| Formula | Symmetry | System | Theory | Remark | ΔEb for e⁻ capture (Marcus), initial charge state 0 [eV] |
|---|---|---|---|---|---|
| monoclinic HfO2 | P2_1/c | Ni_Hf, overall spin moment 2 μB when the defect charge is 0, 1 μB when it is -1 | DFT-HSE06 | the spin is unsure; from an extrapolated curve; such barriers missed their lab check, and real ones can be far lower | 2.38 |